DFT results

MgSnN₂ [R3m], neutral Mg-on-Sn antisite, 28-atom supercell by r2SCAN (remark: doubtful) → max. atomic spin moment m_s 0.755 Bohr magnetons
KEuAu₂Al₂ [Cm], (010) surface, d_slab = 4.9 Å by PBE → max. atomic spin moment m_s 6.869 Bohr magnetons
ordered Zn₀.₅Cd₀.₅O, thin film exposing the (110) face, t_film ≈ 9 Å, surface ∥ parent {100}_cubic, outermost Cd → Mn by HSE03 → max. atomic spin moment m_s 4.166 Bohr magnetons
w-InN, neutral In vacancy, 36-atom supercell by PBEsol (remark: doubtful) → max. atomic spin moment m_s 0.450 Bohr magnetons
Cd₂Mn₃Te₅ [Cm] by r2SCAN (remark: not the ground state) → max. atomic spin moment m_s 4.449 Bohr magnetons
RhCuF₈ [Imm2], (100) surface, d_slab = 6.2 Å by LDA → max. atomic spin moment m_s 0.696 Bohr magnetons
orthorhombic CrVO4 [Cmcm], (110) surface, 9.3 Å film by PBE → max. atomic spin moment m_s 1.938 Bohr magnetons
MnFeCo₂ [P4mm], (110) surface, d_slab = 5.1 Å by PBEsol → max. atomic spin moment m_s 3.562 Bohr magnetons
CrFeO₃ [R3̄] by r2SCAN → max. atomic spin moment m_s 3.970 Bohr magnetons
Sc2O2S [P63/mmc], neutral Sc vacancy, 30-atom cell by r2SCAN → max. atomic spin moment m_s 0.134 Bohr magnetons
MgP₂TiS₆ [C2], isolated sheet, 2L by HSE06 (remark: not the ground state) → max. atomic spin moment m_s 1.338 Bohr magnetons
NiSnBr₆ [R3], isolated sheet, 1L by PW91 → max. atomic spin moment m_s 1.395 Bohr magnetons
MnZnPCl [R3m] by LDA (remark: not the ground state) → max. atomic spin moment m_s 4.132 Bohr magnetons
Pr₂TiAlO₆ [R3̄] by HSE03 → max. atomic spin moment m_s 1.918 Bohr magnetons
MnSe [R3̄m] by PBE → max. atomic spin moment m_s 4.177 Bohr magnetons
Li₁₆BC₁₅ [Fmm2] by r2SCAN → max. atomic spin moment m_s 0.371 Bohr magnetons